Calculated properties

At the PET-OMAD-S (machine-learned potential) level, tetragonal Al2NP [P-4m2, no. 115] (+0.8% equibiaxial strain in (110)) (remark: without LO-TO splitting) shows a highest Γ-point phonon frequency of 530 cm^-1. According to MACE-MPA-0 (machine-learned potential), Zr2GeSiS8 [Pmmm] has an average volume per atom of 21.5 Å^3/atom. According to GGA-PBE, tetragonal Y5Co2Sb (yttrium cobalt antimonide) [I4/mcm, no. 140] has a net spin moment of 0.00 μB/atom. According to GGA-PBEsol, tetragonal InGa2P3 (indium gallium phosphide) [I-4m2, no. 119] (-1.2% [100] uniaxial strain) (remark: doubtful) has an ε∞ (isotropic average) of 10.95 and an isotropically averaged refractive index n(λ → ∞) of 3.308.